According to r2SCAN+rVV10, bis(ethylcyclopentadienyl)ruthenium adsorbed on a full inhibitor layer of (dimethylamino)trimethylsilane (bound by SiMe3(NMe2) + H* → SiC3H9* + C2H7N; 3.1 per nm²), less one molecule per cell, on m-HfO2(-111) with surface hydroxyls present as bridging OH (2.3 nm⁻²) and terminal OH (2.3 nm⁻²) (1.31 nm² cell) (remark: the reference layer relaxed to a lower form) has a shortest distance from the molecule's Ru to the surface's H of 2.83 Å, a height of the precursor Ru atom above the topmost heavy atom of the undisturbed layer of 0.1 Å and a net Bader charge of the adsorbed molecule of 0.02 e.